DFT results

Compound  Symmetry  Case  Theory  Remark  Result  measured
15R-zinc(II) sulfide  -  P_S, site 3a at 0 0 0.32  r²SCAN with HSE06 band edges  further charges may be stable  transition level ε(0/-) measured from the VBM 1.07 eV; transition level ε(0/-) measured down from the CBM 2.35 eV  ZnS (phase not stated): defect level above the valence band = 550 meV (for P, acceptor)
delafossite CuGaO2  R-3m  interstitial Ga  DFT-HSE06  further charges may be stable  transition level ε(2+/+) measured from the VBM 0.63 eV; transition level ε(2+/+) measured down from the CBM 1.82 eV  -
double perovskite Ba2ScTaO6  Fm-3m  Ta on Sc's site  DFT-HSE06  further charges may be stable  transition level ε(2+/-) measured from the VBM 4.58 eV; transition level ε(2+/-) measured down from the CBM 0.08 eV  -
tungstenite (tungsten(IV) sulfide)  P63/mmc  N_S-V_W associate  DFT-HSE06  N_S–v_W(-3) may not be converged  transition level ε(2-/3-) measured from the VBM 1.30 eV; transition level ε(2-/3-) measured down from the CBM 0.21 eV  -
monoclinic Ba6Sc2Al4O15  P2/c  V_O, site 4g at 0.32 0.18 0.69  DFT-HSE06  -  transition level ε(2+/0) measured from the VBM 3.52 eV; transition level ε(2+/0) measured down from the CBM 1.85 eV; transition level ε(0/-) measured from the VBM 4.96 eV; transition level ε(0/-) measured down from the CBM 0.41 eV; transition level ε(-/2-) measured from the VBM 5.16 eV; transition level ε(-/2-) measured down from the CBM 0.21 eV  -
tetragonal AgCuCdSiS4  I-4  V_S  r²SCAN with HSE06 band edges  -  transition level ε(2+/0) measured from the VBM 0.39 eV; transition level ε(2+/0) measured down from the CBM 1.72 eV; transition level ε(0/-) measured from the VBM 1.93 eV; transition level ε(0/-) measured down from the CBM 0.18 eV  -
alpha-aluminium oxide  R-3c  La_Al-Mg_Al associate  DFT-HSE06  -  transition level ε(0/-) measured from the VBM 1.49 eV; transition level ε(0/-) measured down from the CBM 6.62 eV  -
orthorhombic calcium titanium trioxide  -  Ca_Ti  r²SCAN with HSE06 band edges  further charges may be stable; By its imaginary polar vibration the perfect crystal would distort at 0 K, and these numbers are for the undistorted form  transition level ε(-/2-) measured from the VBM 0.90 eV; transition level ε(-/2-) measured down from the CBM 3.03 eV  -
monoclinic AgZnInTe3  Cm  Li_Zn  r²SCAN+rVV10 with HSE06 band edges  -  transition level ε(0/-) measured from the VBM 0.03 eV; transition level ε(0/-) measured down from the CBM 0.99 eV  -
Bi2O2(SO4)  C2/c  F on O's site, site 8f at 0.25 0.47 0.62  r²SCAN with HSE06 band edges  -  transition level ε(+/0) measured from the VBM 3.33 eV; transition level ε(+/0) measured down from the CBM 0.70 eV  -
CdZnTe2  P-4m2  interstitial Te  DFT-HSE06  -  transition level ε(2+/+) measured from the VBM 0.09 eV; transition level ε(2+/+) measured down from the CBM 1.73 eV; transition level ε(+/0) measured from the VBM 0.24 eV; transition level ε(+/0) measured down from the CBM 1.58 eV  -
rhombohedral ordered MgSe0.5S0.5  R-3m  N_S  r²SCAN with HSE06 band edges  further charges may be stable  transition level ε(0/-) measured from the VBM 0.18 eV; transition level ε(0/-) measured down from the CBM 2.71 eV  -